DFT results

defect chalcopyrite HgIn2Te4 was studied in AM05 (remark: doubtful: it includes the strain energy of another functional's geometry), where its formation enthalpy equals -0.28 eV/atom.